## surface reaction CHCHCHCHCC(ads) + O(ads) → CCHCHCHCC(ads) + OH(ads) on Cu(111)
RPBE//rev-vdW-DF2 results
remark: not checked against measurements
reaction energy (each species adsorbed separately): -0.45 eV

## bare Cu2O(111), ligand transfer O* + NbF5 → O-NbF4* + F*, which hands F to a top Cu atom (originally bonded to 1 O), 1.24 nm² cell
HSE06-D3(BJ)//r²SCAN+rVV10 results
remark: not checked against measurements; other bonds change too
reaction energy (from the separated reactants to the product, at the best site found): -1.19 eV

## BH₂N(CH₃)₂(ads) → BHN(CH₃)₂(ads) + H(ads) on the W(110) surface
RPBE//rev-vdW-DF2 results
remark: not checked against measurements
reaction energy (each species adsorbed separately): -0.11 eV

## scission of C₂H₅* into CH₃CH* and H* on the (011) face of IrSi terminated by Si (axes b < a < c)
optB88-vdW//rev-vdW-DF2 results
remark: not checked against measurements
reaction energy (each species adsorbed separately): 0.68 eV

## CH₃CH₂CH₂CH(ads) → CH₃CH₂CH₂C(ads) + H(ads) on the Mo(110) surface
r²SCAN+rVV10//rev-vdW-DF2 results
remark: not checked against measurements
reaction energy (each species adsorbed separately): -0.76 eV

## the reaction acac* + O* → CH3C(O)CHC(CH2)O* + OH* on Rh(211), acac: acetylacetonate
r²SCAN+rVV10//rev-vdW-DF2 results
remark: not checked against measurements; the slab's lower magnetic state isn't used
reaction energy (each species adsorbed separately): -0.44 eV

## SiFI(a) → SiI(a) + F(a) on the Si-terminated (10-12) face of NbSi₂
rev-vdW-DF2 results
remark: not checked against measurements; a pose with a barely broken bond is lower
reaction energy (each species adsorbed separately): -0.40 eV

## the reaction Al(CH3)ClI* → Al(CH3)I* + Cl* on Al-terminated θ-CuAl2(001)
optB88-vdW//rev-vdW-DF2 results
remark: this method puts whole depositions too far uphill
reaction energy (each species adsorbed separately): 0.09 eV

## reaction cyclo[CH(SiCl)CHCHCHCH]* → (Cp)* + SiCl* on Ni/Si-terminated NiSi(010) (axes b < a < c)
rev-vdW-DF2 results
remark: not checked against measurements
reaction energy (each species adsorbed separately): -0.29 eV

## conversion of the ring species cyclo[C(CHCH)CHCHCHCHCH]* to cyclo[C(CHC)CHCHCHCHCH]* with release of H* onto Ru(0001)
r²SCAN+rVV10//rev-vdW-DF2 results
remark: not checked against measurements
reaction energy (each species adsorbed separately): -0.31 eV

## clean TiN(100), reaction CF3C2H4SH → C3H4F3S* + H* (by S-H scission, with the H going to the surface's N), 1.16 nm² supercell
rev-vdW-DF2//r²SCAN+rVV10 results
remark: not checked against measurements
reaction energy (from the separated reactants to the adsorbed products): -0.92 eV

## CH₃N(CH₃)CH₂CHNCH₃(a) → CH₃N(CH₃)CH₂CNCH₃(a) + H(a) on the Si-terminated (111) face of CoSi₂
r²SCAN+rVV10//rev-vdW-DF2 results
remark: not checked against measurements
reaction energy (each species adsorbed separately): -0.27 eV

## reaction NHNH* → 2 NH* on Mo/N-terminated β-Mo2N(001)
optB88-vdW//rev-vdW-DF2 results
remark: not checked against measurements
reaction energy (each species adsorbed separately): -1.39 eV

## clean (0001) surface of cobalt, reaction C4H9S* + H2O → BuSH + OH* at a full inhibitor layer of butanethiol (bound by BuSH → C4H9S* + ½ H2; 6.1 per nm²), 1.47 nm² supercell
optB88-vdW//r²SCAN+rVV10 results
remark: r2SCAN+rVV10 missed its lab check on layers' densities and losses
reaction energy (from the separated reactants to the adsorbed products): 1.26 eV
reaction energy (from the separated reactants to the separated products): 2.31 eV
desorption energy of the gaseous product: 1.05 eV

## OH-terminated amorphous SiO₂ (4.1 OH nm⁻²), reaction O-H* + HfCp2Cl2 → O-Hf(C5H5)2Cl* + HCl (HfCp2Cl2 = dichlorobis(cyclopentadienyl)hafnium) at a full inhibitor layer of acetic acid (bound by AcOH + OH* → C2H3O2* + H2O; 3.4 per nm²), less one molecule per cell,, 1.45 nm² supercell
ωB97M-V//r²SCAN+rVV10 results
remark: not checked against measurements; one patch of a glass that a learned potential made; the slab has a lower form
reaction energy (from the separated reactants to the adsorbed products): -0.01 eV

## the reaction CH3N* → CH2N* + H* on Al-terminated Al3Ta(110)
r²SCAN+rVV10//rev-vdW-DF2 results
remark: not checked against measurements
reaction energy (each species adsorbed separately): 1.10 eV

## amorphous Al2O3 with 7.2 OH per nm², reaction O-H* + AlMe2(OiPr) → O-AlMe2* + iPrOH (AlMe2(OiPr) = isopropoxodimethylaluminium) at a full inhibitor layer of aniline (bound by aniline + OH* → C6H6N* + H2O; 4.5 per nm²), 1.11 nm² cell
rev-vdW-DF2//r²SCAN+rVV10 results
remark: not checked against measurements; one patch of a glass that a learned potential made; the slab has a lower form
reaction energy (from the separated reactants to the adsorbed products): -0.38 eV
reaction energy (from the separated reactants to the separated products): -0.34 eV

## elementary step *Si₃H₈ + *Cl → *SiH₃SiH₂SiH₂ + *HCl on the Si-terminated (011) surface of PtSi (b < a < c setting)
optB88-vdW//rev-vdW-DF2 results
remark: not checked against measurements
reaction energy (each species adsorbed separately): 0.62 eV

## the reaction P2* → 2 P* on Ir(211)
optB88-vdW//rev-vdW-DF2 results
remark: not checked against measurements; a pose with a barely broken bond is lower
reaction energy (each species adsorbed separately): -1.42 eV

## adsorbate-free Si(001)-(2×1) strained biaxially by +1.5% in the surface plane, reaction S (adatom) + Si (top layer) → S (top layer) + Si (adatom) (an adatom's exchange into the top layer), 2.44 nm² surface cell
r²SCAN+rVV10 results
remark: not checked against measurements; a bare dimer is flat rather than buckled in some state; on this stretched face a flat dimer may be lower
reaction energy: 1.21 eV
reaction energy (to the product, at the best site found): 0.90 eV

## MoO(OH)* + H* → MoO* + H₂O* on Si-terminated tetragonal MoSi₂(112)
r²SCAN+rVV10//rev-vdW-DF2 results
remark: this method puts whole depositions too far uphill
reaction energy (each species adsorbed separately): 1.21 eV

## dimer-reconstructed Si(100)-(2×1) surface with each dimer atom capped by one F, etch step (*Si)2(*SiF)Si• + ClF3(g) → (*Si)2(*SiF)SiF + ClF2(g) (the dangling bond taking F from ClF3), 1.18 nm² surface cell
HSE06-D3(BJ)//r²SCAN+rVV10 with a ωB97M-V cluster correction results
remark: not checked against measurements; a structure isn't fully relaxed; other bonds change too
reaction energy (from the separated reactants to the separated products): -3.71 eV
desorption energy of the gaseous product: 2.55 eV

## a-Si₂N₂O (1.7 NH₂ nm⁻², 3.4 OH nm⁻², 3.4 NH nm⁻²), etch step (*NH)2(*O)SiF + HF(g) + H2O(g) → (*NH)2SiF2 + *OH + H2O(g) (HF breaking the Si-O back bond, with H2O as the proton's relay), 1.18 nm² cell, at the silicon atom that initially has bonds of 1.59 Å to fluorine, 1.64 Å to oxygen and 1.69 and 1.71 Å to nitrogen and loses the 1.64 Å bond
r²SCAN+rVV10 results
remark: not checked against measurements; its edge-sharing tetrahedra may be unusually reactive; one patch of a glass that a learned potential made; one site of one small amorphous model; the surface is metastable, as it has a lower form
reaction energy (from the separated reactants to the separated products): -0.83 eV
reaction energy (from the separated reactants to the adsorbed products, before desorption): -1.44 eV
desorption energy of the gaseous product: 0.60 eV

## reaction Ru(chd)* → Ru(cyclo[CH2CHCHCHCHCH])* + H* on Ru/Si-terminated CsCl-type RuSi(110), chd: 1,3-cyclohexadiene
r²SCAN+rVV10//rev-vdW-DF2 results
remark: this method puts whole depositions too far uphill
reaction energy (each species adsorbed separately): 0.08 eV

## reaction AlH(dmap)* → Al(dmap)* + H* on Al/Ni-terminated NiAl(110), dmap: 1-dimethylamino-2-propoxide
r²SCAN+rVV10//rev-vdW-DF2 results
remark: this method puts whole depositions too far uphill
reaction energy (each species adsorbed separately): -0.15 eV

## hydrogen-terminated 4H-SiC(0001) surface with one H bonded to each topmost Si, reaction Si-H* + Hf(NMe2)4 → Si-NMe2* + HfH(NMe2)3 (Hf(NMe2)4 = tetrakis(dimethylamido)hafnium), 0.98 nm² supercell
ωB97M-V//r²SCAN+rVV10 results
remark: not checked against measurements; on the hexagonally stacked one of this polytype's two terraces; the gaseous product is hardly bound there
reaction energy (from the separated reactants to the adsorbed products): 1.02 eV

## Si(001)-2×1 with H background coverage around the reaction site and one P atom just beneath that site, reaction Cl* + H* → HCl(g) (recombinative desorption) at the two atoms of one dimer (Si-Cl and Si-H), 2.36 nm² surface cell
rev-vdW-DF2//r²SCAN+rVV10 results
remark: not checked against measurements
reaction energy (to the separated products): 1.99 eV
reaction energy (to the adsorbed products, before desorption): 1.82 eV
desorption energy of the gaseous product: 0.17 eV

## Ge(001)-(2×1), bare except at the reaction site, reaction H* + H* → H2(g) (recombinative desorption) at neighbouring atoms of two dimers in one row (Ge-H and Ge-H), 2.56 nm² surface cell
HSE06-D3(BJ)//r²SCAN+rVV10 results
remark: not checked against measurements
reaction energy (to the separated products): 0.96 eV
reaction energy (to the adsorbed products, before desorption): 0.86 eV
desorption energy of the gaseous product: 0.10 eV

## Si₀.₇₅Ge₀.₂₅ (001) 2x1, clean, fully strained to Si, in-plane strain −1.0%, reaction GeH4(g) → GeH3* + H* (dissociative adsorption; GeH3 goes to the Ge atom and H to the Si atom) at the two atoms of one dimer (bare Si and bare Ge), 2.36 nm² surface cell
HSE06-D3(BJ)//r²SCAN+rVV10 results
remark: not checked against measurements; one random arrangement of the alloy; other bonds change too; the product isn't quite the equation's
reaction energy (from the separated reactants to the product): -2.22 eV

## SiClI(a) → SiCl(a) + I(a) on the Si-terminated (110) face of Mo₃Si
RPBE//rev-vdW-DF2 results
remark: not checked against measurements
reaction energy (each species adsorbed separately): -0.18 eV

## reaction NiH(tmeda)Cl* + H* → Ni(tmeda)Cl* + H2* on Ni(111), tmeda: tetramethylethylenediamine
rev-vdW-DF2 results
remark: this method puts whole depositions too far uphill
reaction energy (each species adsorbed separately): 0.88 eV

## the reaction Ta(CH3O)N* → Ta(CH3O)* + N* on N-terminated ε-TaN(10-11)
r²SCAN+rVV10//rev-vdW-DF2 results
remark: this method puts whole depositions too far uphill
reaction energy (each species adsorbed separately): 0.97 eV